TaZr2HfSe8 (P2/m, no. 10), neutral Se vacancy (next to 2 Hf and 1 Zr), 24-atom cell / r2SCAN+D3(BJ) / mean outward relaxation of the nearest neighbours around the defect: 0.010 Å / displacement d_max of the most displaced host atom: 0.063 Å
Al3Ga5As2Sb6 (Pm, no. 6), neutral Sb vacancy (site 6 of 6), 32-atom cell / r²SCAN / mean outward relaxation of the nearest neighbours around the defect: -0.003 Å / displacement d_max of the most displaced host atom: 0.563 Å